Task: estimate the SG4 result for the (1 0 0) Zr2Si surface [I4/mmm] (7.7 Å film).
Answer: density of states within about 0.2 eV of the Fermi level 1.177 states/eV per atom

Q: What does mBEEF give for a (100) film of Hf4Ru3Ir (about 11 Å thick ({110} on the underlying cubic axes))?
A: The density of states within about 0.2 eV of the Fermi level is 0.511 states/eV per atom.

Task: estimate the GGA-PBEsol result for Cu7Al3 [C2/m].
Answer: density of states within about 0.2 eV of the Fermi level 0.266 states/eV per atom

Q: What does HSE give for the (11-20) BaPtZnIn surface [R3m] (4.5 Å film)?
A: The density of states within about 0.2 eV of the Fermi level is 0.633 states/eV per atom.

Task: estimate the r2SCAN+SOC result for Hf3P [Cmcm].
Answer: density of states within about 0.2 eV of the Fermi level 0.535 states/eV per atom

Q: What does SOGGA give for PtPb2 [I4/mcm]?
A: The density of states within about 0.2 eV of the Fermi level is 0.517 states/eV per atom.

Task: estimate the HSE result for the (3 1 1) PtAg3 surface [Pm-3m] (6.0 Å film).
Answer: density of states within about 0.2 eV of the Fermi level 0.240 states/eV per atom

Q: What does vdW-DF-cx give for CoNi [C2/m]?
A: The density of states within about 0.2 eV of the Fermi level is 1.065 states/eV per atom, the mean Fermi velocity is 2.782 10⁵ m/s, the spin polarisation near the Fermi level is -70.71 % and the largest spin moment on one atom is 1.608 μB.
Experimentally, CoNi (Fm-3m) has an ordered moment of 1.8 μB (for Co, neutron diffraction).